First-principles data

Q: What does r2SCAN+SOC give for RhSn<sub>4</sub> (space group Ccce, no. 68)?
A: The density of states N(E) averaged over approximately E<sub>F</sub> ± 0.2 eV is 0.338 states/eV per atom.

Task: estimate the PBEsol result for Au substituting for Rh (site 4 of 5) in VFeRh14 (space group P4/mmm) (1 in 28).
Answer: unit-cell edge length a 5.349 angstrom, lattice parameter c 7.520 angstrom, avg. dopant–NN distance (12 neighbors) 2.697 angstrom and lattice volume change on a per-atom basis 0.830 %

Q: What does LMBJ give for a C substitutional on O (site 1 of 4) in magnesium orthosilicate (space group Cmc2<sub>1</sub>, no. 36) (site fraction 1/24) (remark: doubtful)?
A: The computed widest DOS gap near the Fermi level E<sub>F</sub> is 3.823 eV.
In the lab, undoped Mg2SiO4 (forsterite, Pnma) shows a band gap of 8.8 eV.

Q: What does r2SCAN+rVV10 give for ordered Sc<sub>0.375</sub>In<sub>0.375</sub>Al<sub>0.25</sub>N (space group P3m1, no. 156)?
A: The computed widest DOS gap near the Fermi level E<sub>F</sub> is 2.051 eV and the computed E<sub>gap</sub> (HOMO-LUMO) is 2.051 eV.

Task: estimate the HSE06 result for In<sub>25</sub>Pd<sub>18</sub>Tl<sub>2</sub> (space group Cm, no. 8) (intermediate defect pair).
Answer: density of states N(E) averaged over approximately E<sub>F</sub> ± 0.4 eV 0.229 states/eV per atom

Task: estimate the LDA result for a 2D sheet of SeTe<sub>2</sub> (remark: doubtful).
Answer: E<sub>vac</sub> − E<sub>CBM</sub> 5.3 eV

Q: What does PBEsol give for Ag4Sn2Se5 (space group R-3m)?
A: The lowest zone-center optical phonon frequency (negative if imaginary) is 14.14 cm^-1.

Task: estimate the r2SCAN result for Cs₂ThIBr₅ (space group I4mm).
Answer: cell volume per atom 42 Å³/atom

Task: estimate the r2SCAN+SOC result for Ga substituting for Zn in AgCuZnGeTe4 (space group I-4) (1 in 5) (remark: doubtful: it includes the strain energy of another functional's geometry).
Answer: substitution energy 0.5 eV

Q: What does rev-vdW-DF2 give for Ta substituting for Al in NiAl2O4 (space group I41/amd) (1 in 8) (remark: doubtful: it includes the strain energy of another functional's geometry)?
A: The substitution energy is 1.4 eV.

Task: estimate the r2SCAN result for a F substitutional on O (site 3 of 6) in α-CuI<sub>2</sub>O<sub>6</sub> (site fraction 1/24).
Answer: unit-cell edge length a 5.610 angstrom, unit-cell edge length b 5.064 angstrom, lattice parameter c 9.333 angstrom, avg. dopant–NN distance (2 neighbors) 2.083 angstrom and lattice volume change on a per-atom basis 0.098 %

Task: estimate the SCAN+rVV10 result for Ta substituting for Cu in CuBC4N4 (space group P-43m) (1 in 4) (remark: doubtful: it includes the strain energy of another functional's geometry).
Answer: substitution energy 1.9 eV